Computed values

wurtzite ZnO in P63mc, Ag on Zn's site next to Sn on Zn's site, charge +2, spin 1/2, about C1 symmetry, nucleus: Ag with 4 O at 2.03 to 2.51 Å, part of the defect and with the most spin | r2SCAN on HSE06 geometries (remark: transition-metal guests' couplings missed their lab check; the orbital term is left out, and may be large) | isotropic ¹⁰⁷Ag hyperfine coupling a: 50.5 MHz | axial ¹⁰⁷Ag hyperfine coupling b (A∥ = a + 2b): 21.8 MHz